DFT results

1. gaseous Rh(acac), name: (acetylacetonato)rhodium: ωB97M-V without VV10//ωB97X-D3(BJ) (remark: a ground state's spin is unsure; spin-contaminated) molecular dipole moment 0.72 D
2. hydrolysis of the Ge-H bond of Ge(SiH₃)₃-H (SiGe cluster model) in water, microsolvated by 3 additional waters, in pure water, direct adduct-free channel: r²SCAN-D4/SMD//B3LYP-D4 (remark: this method missed its lab check; the change with temperature is unreliable; ωB97M-V's barriers for Ge and SiGe are far above those from measured etch rates) common logarithm of the transition-state theory (TST) rate per bond per second in pure water at 80 °C -15.2, common logarithm of the transition-state theory (TST) rate per bond per second in pure water at 160 °C -11.3
3. O vacancy binding two H atoms in amorphous In-Zn-O (In:Zn = 1:3), mean across sites: HSE06 + transition-state theory with r²SCAN prefactors (remark: a learned potential made the glass; not checked against measurements; in r2SCAN it would probably ionise first at some sites; a larger cell would probably lower r2SCAN's barrier at some sites) log10 of the lowest-barrier hop rate per second, two H on metals → one H on metal + hydroxyl, charge 0, 100 °C -2.9, log10 of the lowest-barrier hop rate per second, two H on metals → one H on metal + hydroxyl, charge 0, 250 °C 1.6, log10 of the lowest-barrier hop rate per second, two H on metals → one H on metal + hydroxyl, charge 0, 400 °C 4.2
4. NiSi₂(111) slab with one I atom substituted at the Ni site 3.8 Å below its Si-terminated surface, off-site relaxation of I: rev-vdW-DF2 (remark: this method missed its lab check on pure metals; a host atom moved far off its site; metastable, as a structure with a displaced host atom lies lower) formation energy of substitutional I on the Ni site, with μ_I from gas-phase HI − ½ H₂ and μ_Ni from ferromagnetic bulk Ni 6.11 eV